GGA-PBE gives TaCoCuAl [P4mm, #99] a DOS near EF (about ±0.2 eV) of 0.654 states/eV per atom, a Fermi-surface average of vF of 3.500 10⁵ m/s, a direction-averaged Drude plasma frequency of 4.519 eV, a basal-plane Drude plasma energy ħω_p of 5.115 eV, an intraband plasma energy for polarisation parallel to the c axis of 2.989 eV and a ρ × λ (directional average) of 11.61 10⁻¹⁶ Ω m².
PBE+D3(BJ) gives TaW₃S₈ [Cm, #8] ((100)-plane biaxial strain: +2%, cell clamped out of plane) a ⟨dNN⟩ of 2.423 Å, a shortest Ta–neighbor distance in the first coordination shell of 2.450 Å and a maximum first-shell bond length around tantalum of 2.486 Å.
PET-MAD-S 1.6 (machine-learned potential) predicts that PbSi₄C₅ [R3m, #160] (remark: without LO-TO splitting) has a highest optical phonon frequency at Γ of 890 cm^-1.
GGA-PBEsol gives Mg₂CdFeO₄ [P4/mmm, #123] a magnetization M of 0.4 Bohr magnetons per atom.
GGA-PBE predicts that MnB₁₂CAs [Ima2, #46] has a lattice parameter a of 5.841 Å, a cell parameter along the b axis of 8.274 Å and a lattice constant c of 10.34 Å.
GGA-PBEsol gives TiTaAl6 [P4/mmm] a V/N of 16 Å^3/atom.
r²SCAN predicts that AgCu₂Al [R3m, #160] has a V/N of 14 Å^3/atom.
GGA-PBEsol predicts that L12 Fe3Pt [Pm-3m] has a DOS near EF (about ±0.2 eV) of 1.158 states/eV per atom, a Fermi-surface average of vF of 3.181 10⁵ m/s, a DOS spin polarization near EF of -36.70 %, a Voigt–Reuss–Hill shear modulus of 59.78 GPa, a VRH Young's modulus of 162.5 GPa and a c11 of 225.6 GPa.
r²SCAN gives CoPt₃Ni₂Si₃ [I-4m2, #119] a magnetization M of 0.2 Bohr magnetons per atom.
GFN1-xTB (tight binding) predicts that AlGaPAs [I2₁2₁2₁, #24] has an energy per atom referenced to the P-4m2 atomic arrangement of -17.75 meV per atom.
LDA gives Hg2AsBr [R3m] (on the lattice of Hg2AsI) a lowest optical phonon frequency at Γ (imaginary shown as negative) of 17.51 cm^-1.
PET-OMAD-S (machine-learned potential) predicts that TaGa₂ [P6/mmm, #191] has a V/N of 16 Å^3/atom.